First-principles data

## BaTiRuO<sub>6</sub> in P-31m
DFT-LDA results
mean density of states in a window of roughly ±0.4 eV centred on E<sub>F</sub>: 0.785 states/eV per atom

## Y<sub>3</sub>NbO<sub>7</sub> in Pnma, on the lattice of La3NbO7
HSE12 results
calculated electronic band gap: 4.85 eV